DFT results

We ran ωB97M-V/SMD//B3LYP-D4 on the first transition state in the aqueous cleavage of the Ge-O bond of Ge(OH)3-OSiH3 (a cluster model of SiGe's oxide) by H3PO4 (6 further explicit waters, etchant at 1 mol/L, associative path; at this point: Ge-O forms) and found that its Wiberg bond order between the central Ge and the leaving O is 0.69, its IAO net charge q(Ge) of the central atom is 1.77 e, its leaving-oxygen IAO charge is -0.96 e and its Wiberg index for the partially formed Ge-O bond is 0.14.